DFT results

[B3LYP] zircon-type YCrO₄ (remark: in its own antiferromagnetic order): magnetic moment = 0.00 μB/atom